First-principles data

We ran SCAN on Hf3CN2 in P2/m, #10 and found that its density of electronic states g(E) within roughly 0.4 eV on either side of the Fermi level is 0.242 states/eV per atom.